VPb3 [Pm-3n] | PW91 | calculated band gap: 0.00 eV